1. Cl/Al(111) at a coverage of 7.3 atoms/nm², recoil ejection of AlCl from the surface, kick along the outward normal to the group fragment of 1 Al and 1 Cl as a whole with ligands that it shared with its neighbours, which has 8 Al-Al and 1 Cl-Al bonds to the surface and whose Al lies 5.72 Å below the highest atom, 0.83 nm² cell at 0 K, one trajectory after a recoil of 3.503 eV: r²SCAN molecular dynamics gain in potential energy (at 16.35 fs) 0.42 eV, gain in potential energy (at 33.79 fs) 0.89 eV, gain in potential energy (at 52.54 fs) 1.24 eV, gain in potential energy (at 76.33 fs) 1.57 eV, gain in potential energy (at 100.95 fs) 1.93 eV, gain in potential energy (at 132.11 fs) 2.06 eV
2. Rh(111) with no preadsorbed species, band of the antisymmetric C-H stretch of CH3 bonded to Al and Rh (2 modes per cell) at the reacting site after the step AlMe3 → AlMe2* + Me*, 1.0 nm² per periodic cell: rev-vdW-DF2 (remark: such values missed their lab check in r2SCAN+rVV10; the product may have lower forms) harmonic wavenumber (intensity-weighted mean) 2923 cm-1
3. diamond cubic silicon, substitutional bismuth neighboring substitutional platinum ($\mathrm{Bi_{Si}}$–$\mathrm{Pt_{Si}}$), overall spin moment 0 μB when the defect charge is +1, 1 μB when it is 0: HISS (remark: the spin is unsure; this method missed its lab check) transition level above valence band (+1/0) 0.66 eV, transition level below conduction band (+1/0) 0.76 eV
4. disilicon dinitride oxide in Cmc2$_1$, no. 36, fluorine incorporated on the oxygen sublattice neighboring phosphorus incorporated on the silicon sublattice ($\mathrm{F_{O}}$–$\mathrm{P_{Si}}$), charge +1, spin 1/2, about C1 symmetry, nucleus: O with 2 Si at 1.61 to 1.63 Å, 2.98 Å from the atom with the most spin: HSE06 principal ¹⁷O hyperfine value (smallest in size) -1.86 MHz, principal ¹⁷O hyperfine value (middle in size) -2.07 MHz, principal ¹⁷O hyperfine value (largest in size) -9.85 MHz, core-polarization part of the isotropic ¹⁷O hyperfine coupling 1.88 MHz
5. the reaction CH3CH(CH3)NH2* → CH3CH(CH3)NH* + H* on Al/Cu-terminated η2-CuAl(001) (axes b < c < a): optB88-vdW//rev-vdW-DF2 (remark: the same calculation in rev-vdW-DF2 missed its lab check) activation barrier from the adsorbed reactant 0.95 eV, energy of the transition state relative to the gas-phase reactant -0.54 eV
6. (101)-oriented α-cristobalite SiO$_2$ with a single-silanol surface concentration of 4.9 × 10¹⁴ cm⁻², surface O atom (bonded to Si, and to Sb of the adsorbate; 0.3 Å below the adsorbate-free surface's top heavy atom) beside the adsorbed product of the step O-SbCl2* + H2S → O-SbCl(SH)* + HCl (earlier: SbCl3 binds at O-H and loses Cl as HCl), coverage 0.61 × 10¹⁴ cm⁻²: r²SCAN ΔSCF on r²SCAN+rVV10 geometries (remark: its lab check passed, but had no case like this; the product may have lower forms; less sure, as electrons probably drifted into a level that the hole pulls down) core-level O 1s binding energy (from the vacuum level of the adsorbate-free surface, calibrated to one measured line) 537.02 eV, core-level O 1s binding-energy shift (relative to the substrate's own line) -0.96 eV, final-state (screening) part of the O 1s shift (relative to the substrate's own line) -0.77 eV
7. CH$_2$CN* dissociation to CHCN* and H* on NiSi(010) with mixed Ni/Si termination (indexed with b < a < c): RPBE//rev-vdW-DF2 activation barrier from the adsorbed reactant 1.14 eV
8. amorphous ternary oxide containing gallium and zinc in a mole ratio of 1 to 5, Ga atom (bonded to 4 O; 3.49 Å from the defect) at interstitial H (charge -1; as H on metal; nearest metals Zn at 1.6 Å, Zn at 1.7 Å, Zn at 3.1 Å, Zn at 3.5 Å and Ga at 3.5 Å): r2SCAN (remark: not checked against measurements; a learned potential made the glass; usually not the lowest form at this charge; includes a lasting rearrangement of the glass; without the cell's charged background, about 0.2 eV higher per unit of positive charge; with the core hole its sign may differ) initial-state Ga 1s binding-energy shift (relative to its element's mean in the defect-free film) -0.02 eV, initial-state Ga 1s binding-energy shift (relative to the same atom without the defect) -0.05 eV